Computed values

CH3CH2I adsorbed on Rh(111) precovered with 1.9 acac per nm² (1.57 nm² cell, acac: acetylacetonate) was studied in optB88-vdW//rev-vdW-DF2 (remark: the same calculation in rev-vdW-DF2 missed its lab check on clean surfaces), where its adsorption energy E_ads (negative = bound) equals -1.23 eV.

Within HSE06-D3//r2SCAN+rVV10, SiH(NMe2)3 adsorbed on bare MgO(100) (associative (non-dissociative) adsorption at 0.71 nm⁻²) (remark: not checked against measurements) is found to have an adsorption energy (negative if bound) of -1.20 eV.

WF6 adsorbed on Ge(111), with one H on each top Ge atom (coverage 0.80 per nm², intact) was studied in rev-vdW-DF2//r2SCAN+rVV10 (remark: not checked against measurements; the gap nearly closes, so it's sensitive to the cell and method), where its adsorption energy (negative if bound) equals -0.24 eV.

C2H4/GaAs(110), clean surface (associative (non-dissociative) adsorption at 0.74 nm⁻²) was studied in r2SCAN+rVV10 (remark: this method missed its lab check), where its adsorption energy (negative if bound) equals -0.52 eV.

Sc(Me-amd)Cp2 adsorbed on Al/Sc-terminated Al3Sc(111) precovered with 10.3 Sc per nm² (2.03 nm² cell, Me-amd: N,N'-dimethylacetamidinate) was studied in RPBE//rev-vdW-DF2 (remark: the same calculation in rev-vdW-DF2 missed its lab check on clean surfaces; the program warned about an electronic state; an adsorbate's ring lies on the surface, and has nearly left its metal; an adsorbed state may be short-lived; it may split as it lands), where its adsorption energy E_ads (negative = bound) equals -1.29 eV.

trisilylamine adsorbed on hydroxylated monoclinic HfO2(-111), with 2.3 terminal OH, 2.3 bridging OH and 2.3 H2O per nm² (coverage 0.76 per nm², intact) was studied in rev-vdW-DF2//r2SCAN+rVV10 (remark: not checked against measurements), where its adsorption energy (negative if bound) equals -0.35 eV.

Within r2SCAN+rVV10//rev-vdW-DF2, SiH2Cl2 on Ru/Si-terminated RuSi(110) (CsCl type) with 7.2 Cl/nm² precoverage (supercell area of 0.97 nm²) (remark: the same calculation in rev-vdW-DF2 missed its lab check on clean surfaces; the layer rearranges into a higher form than its reference, and a lower one may exist) is found to have an adsorption energy E_ads (negative = bound) of -0.66 eV.

Al(Me-amd)(CH3)2 adsorbed on Al/Cu-terminated η2-CuAl(001) (axes b < c < a) (Me-amd: N,N'-dimethylacetamidinate) was studied in r2SCAN+rVV10//rev-vdW-DF2 (remark: the same calculation in rev-vdW-DF2 missed its lab check), where its adsorption energy E_ads (negative = bound) equals -1.99 eV and its ΔE_form (ref. Al(s), CH4(g), NH3(g), H2(g)) equals 3.27 eV.

Within rev-vdW-DF2, Ti(N(CH3)2)2Cl2 adsorbed on Al-terminated Al3Ti(110) precovered with 2.9 N(CH3)2 per nm² (supercell area of 1.4 nm²) (remark: this method missed its lab check on clean surfaces; the layer rearranges into a higher form than its reference, and a lower one may exist) is found to have an adsorption energy E_ads (negative = bound) of -0.65 eV and a ΔΔE_ads vs. clean surface (positive = weaker binding) of 1.52 eV.

Within RPBE-D3//r2SCAN+rVV10, W(CO)6 adsorbed on the clean β-Si3N4(0001) surface (associative (non-dissociative) adsorption at 0.67 nm⁻²) (remark: not checked against measurements; the surface is metastable, as it has a lower form) is found to have an adsorption energy (negative if bound) of -3.81 eV.

OH adsorbed on bare Cu(110) (coverage 0.93 per nm², intact) was studied in rev-vdW-DF2 (remark: the same calculation in r2SCAN+rVV10 missed its lab check), where its adsorption energy (negative if bound) equals -3.45 eV.

Within r2SCAN+rVV10//rev-vdW-DF2, adsorbed CH3C(CH3)NH on Al-terminated NiAl(100) (remark: the same calculation in rev-vdW-DF2 missed its lab check) is found to have an adsorption energy E_ads (negative = bound) of -2.68 eV and a formation energy relative to CH4(g), NH3(g) and H2(g) of 0.84 eV.

Within rev-vdW-DF2, CH3CH(CH3)OH adsorbed on Mo(110) already carrying 5.3 I adatoms per square nanometre (supercell area of 1.12 nm²) (remark: this method missed its lab check on clean surfaces) is found to have an adsorption energy E_ads (negative = bound) of -0.72 eV and a ΔΔE_ads vs. clean surface (positive = weaker binding) of 0.31 eV.

Within r2SCAN+rVV10, pyridine adsorbed on hydroxylated tetragonal SrTiO3(001), SrO-ended, with 3.3 OH that bridge two Sr and 3.3 lattice OH per nm² (coverage 0.83 per nm², intact) (remark: not checked against measurements; the real surface's reconstruction is left out; the surface is metastable, as it has a lower form) is found to have an adsorption energy (negative if bound) of -0.82 eV.

F2 on anatase TiO2(101) with a fluorinated surface of 5.2 terminal F and 5.2 bridging F per nm² (associative (non-dissociative) adsorption at 0.86 nm⁻²) was studied in rev-vdW-DF2//r2SCAN+rVV10 (remark: not checked against measurements; at best metastable, as a reacted form is lower in r2SCAN+rVV10), where its adsorption energy (negative if bound) equals -0.08 eV.

Within rev-vdW-DF2//r2SCAN+rVV10, EtOH adsorbed on GaN(10-10), with one NH2 on each top Ga and one H on each top N (associative (non-dissociative) adsorption at 1.01 nm⁻²) (remark: not checked against measurements) is found to have an adsorption energy (negative if bound) of -0.63 eV.